Computed values

According to GGA-PBEsol, B2 AlCo [Pm-3m] (+3% shear, axes [001] and [110]) has a min. optical phonon freq. at Γ (imag. as negative) of 320.2 1/cm.
At the MN12-L level, GaAgRhIr [F-43m] (with the lattice vectors of IrRhZnGa) shows a near-Fermi-level density of states (DOS, window half-width ≈ 0.2 eV) of 0.793 states/eV per atom and a mean Fermi velocity ⟨vF⟩ of 4.447 10⁵ m/s.
At the r²SCAN level, Mn [R-3m] (remark: without LO-TO splitting) shows a highest optical phonon frequency at Γ of 287 1/cm.
At the r²SCAN level, CaPtGeSi2 [Fmm2] shows a V/N of 18.4 Å^3/atom.
According to PET-OMat-S (machine-learned potential), Ga3La2Sc [P4/mmm] (remark: without LO-TO splitting) has a highest optical phonon frequency at Γ of 182 1/cm.
As measured, TaGe1.5Si0.5 (alloy) has a band gap of 0 eV (metallic, no gap). At the vdW-DF3-opt2 level, Ta2SiGe3 [C2] shows a computed band-gap energy of 0.00 eV.
At the MACE-MPA-0 (machine-learned potential) level, InCu3O2 [R-3m] (at 5 GPa) (remark: doubtful: it relaxed to a cell whose proportions differ from the given one's by over 8%) shows a V/N of 14.7 Å^3/atom.
According to PET-MAD-S 1.6 (machine-learned potential), Li4HF3 [Pm-3m] (remark: without LO-TO splitting) has a highest optical phonon frequency at Γ of 970 1/cm.
At the r²SCAN level, Al2NiPtIr2 [P4mm] (with the lattice vectors of Co2PtNiAl2) shows a min. optical phonon freq. at Γ (imag. as negative) of 105.2 1/cm.
According to TM, ZrTiCGe [P-6m2] has a near-Fermi-level density of states (DOS, window half-width ≈ 0.2 eV) of 0.367 states/eV per atom.
At the r2SCAN+SOC level, Zn4Ca3BaGe4 [C2/m] shows a V/N of 23.2 Å^3/atom.
At the HSE06+D3(BJ) level, I8BrCl3 [P1] (-0.75% isotropic strain within the (100) plane) shows a V/N of 38.0 Å^3/atom.
At the HSE level, Cs2GeCl5Br [I4mm] shows a computed lowest direct bandgap of 3.074 eV.
According to GGA-PBEsol, Cu2ZrY [Fm-3m] has a V/N of 18.3 Å^3/atom.
According to GGA-PBEsol, PbHf3O8 [P-43m] has an ε(0) of 33.4.
At the r²SCAN level, CuCoWTi [Pmmm] shows a V/N of 13.2 Å^3/atom.